{"compound": "ZnCoSe2", "space_group": "P3m1", "method": "r²SCAN", "formation energy from the elements [eV atom⁻¹]": -0.6}
{"compound": "Fe2LaO6Sr", "space_group": "Cm, no. 8", "method": "r2SCAN+U", "formation energy from the elements [eV atom⁻¹]": -2.5}
{"compound": "AlIrLa", "space_group": "P4/nmm, no. 129", "method": "GGA-PBE", "formation energy from the elements [eV atom⁻¹]": -0.7}
{"compound": "AgNbSe2", "space_group": "P63/mmc, no. 194", "method": "GGA-PBE", "formation energy from the elements [eV atom⁻¹]": -0.6}
{"compound": "BaBeMg2Se4", "space_group": "Ama2, no. 40", "method": "HSEsol", "formation energy from the elements [eV atom⁻¹]": -1.4}
{"compound": "BaZn(CO3)F2", "space_group": "P63/m", "method": "r²SCAN", "formation energy from the elements [eV atom⁻¹]": -2.6}
{"compound": "Br4KSc", "space_group": "C2/c, no. 15", "method": "r²SCAN", "formation energy from the elements [eV atom⁻¹]": -2.0}
{"compound": "Cr2MgO7", "space_group": "C2, no. 5", "method": "r2SCAN+U", "formation energy from the elements [eV atom⁻¹]": -1.9}
{"compound": "Fe2O4V", "space_group": "C2/m, no. 12", "method": "r2SCAN+U", "formation energy from the elements [eV atom⁻¹]": -1.9}
{"compound": "BGaMo", "space_group": "Cmcm, no. 63", "method": "r²SCAN", "formation energy from the elements [eV atom⁻¹]": -0.3}
{"compound": "Cr2Mn2NiSe6", "space_group": "P-31c, no. 163", "method": "r²SCAN", "formation energy from the elements [eV atom⁻¹]": -0.8}
{"compound": "K2ZnF4", "space_group": "I4/mmm", "method": "r2SCAN+rVV10", "formation energy from the elements [eV atom⁻¹]": -2.9}